Calculated properties

According to HSE06 ΔSCF on r²SCAN+rVV10 geometries, a Fe atom (in FeHS; bonded to S, and to 2 O of the surface) of the adsorbed product of the step O-Fe(C5H5)* + H2S → O-Fe(SH)* + CpH (earlier: FeCp2 binds at O-H and loses Cp as CpH) on α-cristobalite SiO$_{2}$(101) with 4.9 Q³ silanols/nm² (adsorption density 0.61 nm⁻²) (remark: not checked against measurements; the product may have lower forms; less sure, as electrons probably drifted into a level that the hole pulls down; about the mean of a spin-split line; functionals disagree widely; less sure for a transition metal in a compound) has a core-level Fe 2p3/2 binding-energy shift (relative to Fe bonded to 10 C in gaseous FeCp2) of 2.81 eV.